First-principles data

low-density a-InGaZnO₄ (ρ = 4.75 g/cm³), Ga atom (neighbours O at 1.81, 1.83 and 1.83 Å; nearest metal In at 3.02 Å; 2.05 Å from the defect) at an O vacancy (charge +1; the missing O was bonded to 2 In, 1 Ga and 1 Zn; nearest metals Ga at 2.1 Å, In at 2.1 Å, Zn at 2.6 Å, In at 2.6 Å and Zn at 3.5 Å); DFT-r2SCAN (remark: not checked against measurements; a learned potential made the glass; this method's Ga and In couplings were 30 to 70% too small in two measured radicals; the isotropic part lacks core polarization; this form is never the stable one in HSE06); a_iso for ⁶⁹Ga: 605 MHz; smallest-magnitude principal value of the ⁶⁹Ga hyperfine tensor: 576 MHz; intermediate-magnitude ⁶⁹Ga A-tensor principal component: 577 MHz; principal ⁶⁹Ga hyperfine coupling constant of largest magnitude: 661 MHz
amorphous Ga2O3, Ga atom (neighbours O at 1.83, 1.85 and 1.94 Å; nearest metal Ga at 3.06 Å; 1.91 Å from the defect) with the most spin in its sphere at an O vacancy (charge +1; the missing O was bonded to 3 Ga; nearest metals Ga at 1.9 Å, Ga at 2.2 Å, Ga at 2.6 Å, Ga at 2.7 Å and Ga at 2.9 Å); LAK on r2SCAN geometries (remark: not checked against measurements; a learned potential made the glass; the isotropic part lacks core polarization; this form is never the stable one in HSE06); a_iso for ⁶⁹Ga: 3082 MHz; smallest-magnitude principal value of the ⁶⁹Ga hyperfine tensor: 3007 MHz; intermediate-magnitude ⁶⁹Ga A-tensor principal component: 3009 MHz; principal ⁶⁹Ga hyperfine coupling constant of largest magnitude: 3231 MHz